Simulation summary

When MnFe in R-3m is calculated with PBEsol+SOC, the net magnetization is 0.11 Bohr magnetons per atom.